ωB97X-D3(BJ) predicts that gaseous MnCp(CO)2(NCMe)⁺ (doublet, cation of: (acetonitrile)dicarbonyl(cyclopentadienyl)manganese) has a spin population of each coordinated CO from Hirshfeld analysis of 0.00 and a Hirshfeld ρs(MeCN) of 0.05.